ωB97X-D3(BJ) gives the gas-phase reaction MoH2Cp2 + cyclo[NHSiH2NHSiH2] → MoH(NHSiH2NHSiH3)Cp2 (second reactant: a molecular model of a silazane ring of two Si; surface modeled: silicon nitride) a Hirshfeld charge of the molybdenum atom in the product of 0.49 e and a Hirshfeld atomic charge of the silicon at the reaction centre in the product of 0.33 e.
ωB97X-D3(BJ) gives the oxidative addition MoI4(g) + CH3OH(g) → MoH(CH3O)I4(g) a Hirshfeld charge of the molybdenum atom in the product of 0.47 e.